Calculated properties

monoclinic hafnia, Ru dopant on a Hf site (RuHf), total spin moment of 3 μB in the +1 charge state and 2 μB in the 0 charge state
functional: r2SCAN
mass-weighted displacement ΔQ between charge states +1 and 0: 1.54 amu^½ Å
largest atomic displacement between the +1 and 0 charge states: 0.13 angstrom

beta-Si3N4 (P63/m), Ge on Si's site next to a vacancy of N, on the N site with 3 Si neighbours at a mean 1.74 Å, net spin 1 μB at charge -2 and 0 μB at charge -3, in a metastable form at charge -2
functional: DD-r2SCAN
remark: it has rearranged away from the named sites
mass-weighted displacement ΔQ between charge states -2 and -3: 2.70 amu^½ Å
largest atomic displacement between the -2 and -3 charge states: 0.27 angstrom

diamond cubic Si (Fd-3m), Pt on Si's site next to Sn on Si's site, net spin 0 μB at charge 0 and 1 μB at charge -1
functional: r2SCAN
remark: the spin is unsure
mass-weighted displacement ΔQ between charge states 0 and -1: 1.66 amu^½ Å
largest atomic displacement between the 0 and -1 charge states: 0.08 angstrom

4H-SiC (P63mc), interstitial Co, net spin 1 μB at charge 0 and 0 μB at charge -1
functional: r2SCAN
remark: one charge is never the lowest (negative U)
mass-weighted displacement ΔQ between charge states 0 and -1: 0.81 amu^½ Å
largest atomic displacement between the 0 and -1 charge states: 0.06 angstrom

gallium nitride, vacancy–Sc complex (VGa–ScGa), total spin moment of 3 μB in the 0 charge state and 2 μB in the -1 charge state
functional: HSE06
remark: the spin is unsure
mass-weighted displacement ΔQ between charge states 0 and -1: 1.88 amu^½ Å
largest atomic displacement between the 0 and -1 charge states: 0.13 angstrom